Calculated properties

Task: estimate the rev-vdW-DF2 result for the band of the free N-H stretch of hydrogen-bonded NH2 bonded to Mo (one mode per cell) at the reacting site after the step O-MoOCl3* + NH3 → O-MoOCl2(NH2)* + HCl (earlier: MoOCl4 binds at O-H and loses Cl as HCl) on hydroxylated α-cristobalite SiO<sub>2</sub>(101) (single silanols, 4.9 OH/nm²) (in-plane cell area of 1.6 nm²) (remark: such values missed their lab check in r2SCAN+rVV10; the product may have lower forms).
Answer: ω<sub>harm</sub> 3436 cm⁻¹